hafnon (HfSiO$_{4}$), C$_{O}$, using elemental reference phases for the atomic chemical potentials
functional: HSE
remark: not checked against measurements
energy of defect formation with the Fermi level at the gap centre: 8.95 eV
thermodynamically stable charge state at E$_{F}$ = E$_{VBM}$ + E$_{g}$/2: -1 e
energy of formation for net charge +4 with the electron chemical potential at the VBM: -2.22 eV
energy of formation for net charge 0 with the electron chemical potential at the VBM: 8.98 eV
energy of formation for net charge -1 with the electron chemical potential at the VBM: 12.56 eV
energy of formation for net charge -2 with the electron chemical potential at the VBM: 17.26 eV

CdI2-type HfS$_{2}$, Sc$_{Hf}$, using elemental reference phases for the atomic chemical potentials
functional: rev-vdW-DF2 with HSE06 band edges
remark: not checked against measurements
energy of defect formation with the Fermi level at the gap centre: -0.06 eV
thermodynamically stable charge state at E$_{F}$ = E$_{VBM}$ + E$_{g}$/2: -1 e

cubic GaP, Sb$_{P}$, using elemental reference phases for the atomic chemical potentials
functional: rev-vdW-DF2 with HSE06 band edges
remark: not checked against measurements
energy of defect formation with the Fermi level at the gap centre: 1.23 eV
thermodynamically stable charge state at E$_{F}$ = E$_{VBM}$ + E$_{g}$/2: 0.00 e

monoclinic ZrO$_{2}$, F$_{i}$, using elemental reference phases for the atomic chemical potentials
functional: rev-vdW-DF2 with HSE06 band edges
remark: a lower state may be missing; not checked against measurements
energy of defect formation with the Fermi level at the gap centre: -1.56 eV
thermodynamically stable charge state at E$_{F}$ = E$_{VBM}$ + E$_{g}$/2: -1 e

Cu2 O1 (space group Pn-3m, #224), Ti$_{i}$, using elemental reference phases for the atomic chemical potentials
functional: r2SCAN with HSE06 band edges
remark: a lower state may be missing; not checked against measurements
energy of defect formation with the Fermi level at the gap centre: 0.47 eV
thermodynamically stable charge state at E$_{F}$ = E$_{VBM}$ + E$_{g}$/2: 2 e

α-GeTe (space group R3m, #160), B$_{Ge}$, using elemental reference phases for the atomic chemical potentials
functional: r2SCAN+rVV10 with HSE06 band edges
remark: not checked against measurements
energy of defect formation with the Fermi level at the gap centre: 2.31 eV
thermodynamically stable charge state at E$_{F}$ = E$_{VBM}$ + E$_{g}$/2: 0.00 e

wurtzite GaN (space group P6$_{3}$mc, #186), As$_{Ga}$, using elemental reference phases for the atomic chemical potentials
functional: rev-vdW-DF2 with HSE06 band edges
remark: not checked against measurements
energy of defect formation with the Fermi level at the gap centre: 2.40 eV
thermodynamically stable charge state at E$_{F}$ = E$_{VBM}$ + E$_{g}$/2: 2 e

fluorite CeO$_{2}$, Si$_{O}$, using elemental reference phases for the atomic chemical potentials
functional: r2SCAN with HSE06 band edges
remark: an unsure finite-size correction; not checked against measurements
energy of defect formation with the Fermi level at the gap centre: -1.65 eV
thermodynamically stable charge state at E$_{F}$ = E$_{VBM}$ + E$_{g}$/2: 6 e

Hf1 O4 Zr1 (space group P-1, #2), Au$_{Zr}$, ordered structure, atoms exchanged with the bulk elements
functional: HSE
remark: a hybrid suits this metal reservoir poorly; not checked against measurements
energy of defect formation with the Fermi level at the gap centre: 11.75 eV
thermodynamically stable charge state at E$_{F}$ = E$_{VBM}$ + E$_{g}$/2: -1 e
energy of formation for net charge +1 with the electron chemical potential at the VBM: 11.73 eV
energy of formation for net charge -1 with the electron chemical potential at the VBM: 14.48 eV
energy of formation for net charge -2 with the electron chemical potential at the VBM: 17.86 eV
energy of formation for net charge -3 with the electron chemical potential at the VBM: 21.66 eV

h-BN (space group P6$_{3}$/mmc, #194), La$_{B}$, using elemental reference phases for the atomic chemical potentials
functional: rev-vdW-DF2 with HSE06 band edges
remark: not converged with the cell's size; not checked against measurements
energy of defect formation with the Fermi level at the gap centre: 3.98 eV
thermodynamically stable charge state at E$_{F}$ = E$_{VBM}$ + E$_{g}$/2: 0.00 e

zinc-blende ZnSe, Zr$_{Zn}$, using elemental reference phases for the atomic chemical potentials
functional: HSE
remark: a hybrid suits this metal reservoir poorly; not checked against measurements
energy of defect formation with the Fermi level at the gap centre: 0.14 eV
thermodynamically stable charge state at E$_{F}$ = E$_{VBM}$ + E$_{g}$/2: 2 e
energy of formation for net charge +2 with the electron chemical potential at the VBM: -2.28 eV
energy of formation for net charge +1 with the electron chemical potential at the VBM: -0.97 eV
energy of formation for net charge 0 with the electron chemical potential at the VBM: 1.25 eV

anatase TiO$_{2}$ (space group I4$_{1}$/amd, #141), Li$_{Ti}$, using elemental reference phases for the atomic chemical potentials
functional: r2SCAN with HSE06 band edges
remark: not checked against measurements
energy of defect formation with the Fermi level at the gap centre: 7.70 eV
thermodynamically stable charge state at E$_{F}$ = E$_{VBM}$ + E$_{g}$/2: -3 e

Al7 Ga1 N8 (space group Cm, #8), P$_{Ga}$, ordered structure, atoms exchanged with the bulk elements
functional: rev-vdW-DF2 with HSE06 band edges
remark: not checked against measurements
energy of defect formation with the Fermi level at the gap centre: 1.27 eV
thermodynamically stable charge state at E$_{F}$ = E$_{VBM}$ + E$_{g}$/2: 2 e

zinc-blende AlP (space group F-43m), Na on Al's site, with the pure elements as reservoirs
functional: r2SCAN with HSE06 band edges + a polaron self-interaction correction
remark: not checked against measurements
energy of defect formation with the Fermi level at the gap centre: 3.41 eV
thermodynamically stable charge state at E$_{F}$ = E$_{VBM}$ + E$_{g}$/2: -1 e

WO3 (space group P21/c), interstitial Ti, with the pure elements as reservoirs
functional: HSE
remark: a lower state may be missing; a hybrid suits this metal reservoir poorly; not checked against measurements
energy of defect formation with the Fermi level at the gap centre: -8.70 eV
thermodynamically stable charge state at E$_{F}$ = E$_{VBM}$ + E$_{g}$/2: 4 e
energy of formation for net charge +4 with the electron chemical potential at the VBM: -14.93 eV
energy of formation for net charge +3 with the electron chemical potential at the VBM: -12.00 eV

HfO2 (space group P42/nmc), Si on O's site, with the pure elements as reservoirs
functional: rev-vdW-DF2 with HSE06 band edges
remark: an unsure finite-size correction; not checked against measurements
energy of defect formation with the Fermi level at the gap centre: 2.62 eV
thermodynamically stable charge state at E$_{F}$ = E$_{VBM}$ + E$_{g}$/2: 6 e

tetragonal perovskite BaTiO$_{3}$, Ga$_{Ba}$, using elemental reference phases for the atomic chemical potentials
functional: rev-vdW-DF2 with HSE06 band edges
remark: the perfect host is probably unstable at 0 K; not checked against measurements
energy of defect formation with the Fermi level at the gap centre: 4.42 eV
thermodynamically stable charge state at E$_{F}$ = E$_{VBM}$ + E$_{g}$/2: 1 e

alpha-GeSe (space group Pnma), Si on Se's site, with the pure elements as reservoirs
functional: r2SCAN+rVV10 with HSE06 band edges
remark: not checked against measurements
energy of defect formation with the Fermi level at the gap centre: 2.24 eV
thermodynamically stable charge state at E$_{F}$ = E$_{VBM}$ + E$_{g}$/2: -2 e

zinc-blende InAs (space group F-43m, #216), Re$_{In}$, using elemental reference phases for the atomic chemical potentials
functional: HSE
remark: a hybrid suits this metal reservoir poorly; not checked against measurements
energy of defect formation with the Fermi level at the gap centre: 2.92 eV
thermodynamically stable charge state at E$_{F}$ = E$_{VBM}$ + E$_{g}$/2: 1 e
energy of formation for net charge +2 with the electron chemical potential at the VBM: 2.64 eV
energy of formation for net charge +1 with the electron chemical potential at the VBM: 2.71 eV
energy of formation for net charge 0 with the electron chemical potential at the VBM: 3.08 eV

2H-WS$_{2}$ (space group P6$_{3}$/mmc, #194), As$_{W}$, using elemental reference phases for the atomic chemical potentials
functional: HSE
remark: a hybrid suits this metal reservoir poorly; not checked against measurements
energy of defect formation with the Fermi level at the gap centre: 5.38 eV
thermodynamically stable charge state at E$_{F}$ = E$_{VBM}$ + E$_{g}$/2: -1 e
energy of formation for net charge 0 with the electron chemical potential at the VBM: 5.83 eV
energy of formation for net charge -1 with the electron chemical potential at the VBM: 6.17 eV

alpha-Ge, Ir$_{Ge}$, using elemental reference phases for the atomic chemical potentials
functional: rev-vdW-DF2 with HSE06 band edges
remark: an unsure finite-size correction; not checked against measurements
energy of defect formation with the Fermi level at the gap centre: 0.86 eV
thermodynamically stable charge state at E$_{F}$ = E$_{VBM}$ + E$_{g}$/2: 0.00 e

α-Si$_{3}$N$_{4}$, Ce$_{Si}$, 6c Wyckoff site, 4 N neighbors at an average of 1.74 Å, chemical potentials referenced to the elemental phases (Δμ$_{i}$ = 0)
functional: r2SCAN with HSE06 band edges
remark: not converged with the cell's size; not checked against measurements
energy of defect formation with the Fermi level at the gap centre: 2.71 eV
thermodynamically stable charge state at E$_{F}$ = E$_{VBM}$ + E$_{g}$/2: -1 e

wurtzite CdSe (space group P6$_{3}$mc, #186), Al$_{Cd}$, using elemental reference phases for the atomic chemical potentials
functional: rev-vdW-DF2 with HSE06 band edges
remark: not checked against measurements
energy of defect formation with the Fermi level at the gap centre: -1.14 eV
thermodynamically stable charge state at E$_{F}$ = E$_{VBM}$ + E$_{g}$/2: 1 e

zinc blende BP (space group F-43m, #216), substitutional Zn on the B site, Δμi = 0 for all elements, relative to the elemental phases
functional: r2SCAN with HSE06 band edges
remark: not checked against measurements
energy of defect formation with the Fermi level at the gap centre: 2.81 eV
thermodynamically stable charge state at E$_{F}$ = E$_{VBM}$ + E$_{g}$/2: -1 e

alpha-As$_{2}$Te$_{3}$, In$_{As}$, 4i Wyckoff site, 6 Te neighbours, mean distance 2.87 Å, chemical potentials set to the elemental phases
functional: HSE
remark: not checked against measurements
energy of defect formation with the Fermi level at the gap centre: -0.82 eV
thermodynamically stable charge state at E$_{F}$ = E$_{VBM}$ + E$_{g}$/2: 0.00 e
energy of formation for net charge 0 with the electron chemical potential at the VBM: -0.82 eV

zinc-blende CdS (space group F-43m, #216), Y$_{Cd}$, using elemental reference phases for the atomic chemical potentials
functional: r2SCAN with HSE06 band edges
remark: not checked against measurements
energy of defect formation with the Fermi level at the gap centre: -3.48 eV
thermodynamically stable charge state at E$_{F}$ = E$_{VBM}$ + E$_{g}$/2: 1 e

alpha-Al2O3 (space group R-3c), interstitial Ni, with the pure elements as reservoirs
functional: HSE
remark: a lower state may be missing; a hybrid suits this metal reservoir poorly; not checked against measurements
energy of defect formation with the Fermi level at the gap centre: 4.59 eV
thermodynamically stable charge state at E$_{F}$ = E$_{VBM}$ + E$_{g}$/2: 2 e
energy of formation for net charge +3 with the electron chemical potential at the VBM: -3.99 eV
energy of formation for net charge +2 with the electron chemical potential at the VBM: -3.52 eV
energy of formation for net charge +1 with the electron chemical potential at the VBM: 0.99 eV
energy of formation for net charge 0 with the electron chemical potential at the VBM: 7.17 eV

MgAl$_{2}$O$_{4}$ spinel (space group Fd-3m, #227), Ba$_{Mg}$, using elemental reference phases for the atomic chemical potentials
functional: rev-vdW-DF2 with HSE06 band edges
remark: not converged with the cell's size; not checked against measurements
energy of defect formation with the Fermi level at the gap centre: 4.11 eV
thermodynamically stable charge state at E$_{F}$ = E$_{VBM}$ + E$_{g}$/2: 0.00 e

orthorhombic Ta$_{3}$N$_{5}$, Mg$_{Ta}$, occupying 8f with 6 N neighbours averaging 2.09 Å, pure elements as chemical-potential references
functional: rev-vdW-DF2 with HSE06 band edges
remark: not checked against measurements
energy of defect formation with the Fermi level at the gap centre: 3.57 eV
thermodynamically stable charge state at E$_{F}$ = E$_{VBM}$ + E$_{g}$/2: -3 e

3R-MoS$_{2}$ (space group R3m, #160), Fe$_{i}$, using elemental reference phases for the atomic chemical potentials
functional: rev-vdW-DF2 with HSE06 band edges
remark: a lower state may be missing; not checked against measurements
energy of defect formation with the Fermi level at the gap centre: 1.60 eV
thermodynamically stable charge state at E$_{F}$ = E$_{VBM}$ + E$_{g}$/2: 1 e

In4AsP3 (space group P-43m), interstitial H, an ordered alloy, with the pure elements as reservoirs
functional: HSE
remark: a lower state may be missing; not checked against measurements
energy of defect formation with the Fermi level at the gap centre: 0.75 eV
thermodynamically stable charge state at E$_{F}$ = E$_{VBM}$ + E$_{g}$/2: 1 e
energy of formation for net charge +1 with the electron chemical potential at the VBM: 0.18 eV
energy of formation for net charge -1 with the electron chemical potential at the VBM: 2.42 eV

bixbyite Dy$_{2}$O$_{3}$, As$_{O}$, using elemental reference phases for the atomic chemical potentials
functional: rev-vdW-DF2 with HSE06 band edges
remark: the guest's 4f shell is frozen; not checked against measurements
energy of defect formation with the Fermi level at the gap centre: 7.17 eV
thermodynamically stable charge state at E$_{F}$ = E$_{VBM}$ + E$_{g}$/2: 1 e